Computed values

[RPBE on rescaled r2SCAN geometries] Ru [P63/mmc], Al-Cl pair (Al on Ru's site and Cl off-centre on a vacant Ru site), 96-site supercell, 3.57 Å apart, on lattice sites 3.79 Å apart, sharing 2 host neighbours, Cl beside 3 Ru (remark: the same calculation in r2SCAN missed its lab check on indium's pairs in Cu and Ag; may include binding to the vacancy beside Cl; the interaction reaches far, so further shells and periodic images may matter): pair binding energy (positive when binding is favorable) = -0.055 eV
[r2SCAN] Cu [Fm-3m, cubic], pair of substitutional cobalt (replacing copper) and interstitial hydrogen atoms, 108-atom host supercell (remark: not checked against measurements; a lower filling of the d orbitals may be missing): binding energy Eb in the most energetically favorable arrangement identified (positive values indicate attraction) = 0.092 eV
[HSE06+rVV10 on r2SCAN+rVV10 geometries] single Hf atom on freestanding 1T-HfSe2 monolayer with one Se vacancy in the top Se layer (remark: the same calculation in r2SCAN+rVV10 missed its lab check; a site away from the opening is lower): Eb at the lowest-energy site, relative to the free atom (positive = bound) = 5.01 eV, energy of the lowest-energy site referenced to the adatom on the pristine sheet = -0.51 eV
[RPBE on rescaled r2SCAN geometries] Al [Fm-3m, cubic], pair of substitutional copper (replacing aluminum) and interstitial boron atoms, 108-site supercell, pair separation 3.59 Å, 3 common host neighbors, B coordinated by 6 Al (remark: not checked against measurements; may not be converged with the k-mesh): pair binding energy (positive when binding is favorable) = 0.042 eV
[PBEsol on rescaled r2SCAN geometries] NiSi [Pnma, orthorhombic], pair of substitutional As on the Si site and off-centre substitutional C on the Ni site, MnP prototype, 96 atoms in the defect-free supercell (remark: not checked against measurements; may include binding to the vacancy beside C; the interaction reaches far, so further shells and periodic images may matter): binding energy Eb in the most energetically favorable arrangement identified (positive values indicate attraction) = 0.254 eV
[HSE06+rVV10 on r2SCAN+rVV10 geometries] one Cs atom on free-standing monolayer 1H-MoSe2 with O in place of one Se of the upper face (remark: the same calculation in r2SCAN+rVV10 missed its lab check): Eb at the lowest-energy site, relative to the free atom (positive = bound) = 2.50 eV, transition-state energy for penetration relative to the free atom = 6.76 eV, energy of the lowest-energy site referenced to the adatom on the pristine sheet = -0.69 eV, energy of the penetration transition state referenced to the adatom on the pristine sheet = 8.57 eV
[rev-vdW-DF2 on r2SCAN+rVV10 geometries] Cr adatom on a free-standing 1H-MoS2 monolayer with a single top-side S vacancy, biaxially stretched by 6% (remark: the same calculation in r2SCAN+rVV10 missed its lab check): Eb at the lowest-energy site, relative to the free atom (positive = bound) = 3.50 eV, transition-state energy for penetration relative to the free atom = -2.83 eV, energy of the lowest-energy site referenced to the adatom on the pristine sheet = -1.43 eV, energy of the penetration transition state referenced to the adatom on the pristine sheet = -0.77 eV
[RPBE-D3(0) on r2SCAN+rVV10 geometries] Cl/graphene (one Cl atom, pristine free-standing sheet) (remark: barely checked against measurements): binding energy Eb at the lowest-energy site (with respect to the isolated atom, positive for binding) = 0.99 eV, deepest-site energy with respect to half a Cl2 molecule = 0.31 eV
[r2SCAN] Rh [Fm-3m, cubic], pair of substitutional titanium (replacing rhodium) and interstitial carbon atoms, 108-site supercell, pair separation 4.27 Å, 1 common host neighbor, C coordinated by 6 Rh (remark: not checked against measurements): pair binding energy (positive when binding is favorable) = 0.055 eV
[PBEsol on rescaled r2SCAN geometries] RuAl [Pm-3m, cubic], H-O interstitial pair, CsCl-type structure, 108-site supercell, separation 2.65 Å, 1 shared host neighbour, H with 2 Ru and 2 Al neighbours, O with 2 Al and 2 Ru neighbours (remark: not checked against measurements): pair binding energy (positive when binding is favorable) = -0.048 eV
[RPBE on rescaled r2SCAN geometries] Ag [Fm-3m, cubic], In_Ag–Mn_Ag defect pair, 108-site supercell, pair separation 5.05 Å, lattice-site separation 5.03 Å, 2 common host neighbors (remark: the same calculation in r2SCAN missed its lab check on indium's pairs in Cu and Ag): pair binding energy (positive when binding is favorable) = 0.015 eV
[RPBE on r2SCAN+rVV10 geometries] Pt adatom on a free-standing 1H-MoS2 monolayer with a single top-side S vacancy, biaxially stretched by 4% (remark: the same calculation in r2SCAN+rVV10 missed its lab check): Eb at the lowest-energy site, relative to the free atom (positive = bound) = 4.99 eV, transition-state energy for penetration relative to the free atom = -1.31 eV, energy of the lowest-energy site referenced to the adatom on the pristine sheet = -2.57 eV, energy of the penetration transition state referenced to the adatom on the pristine sheet = 1.12 eV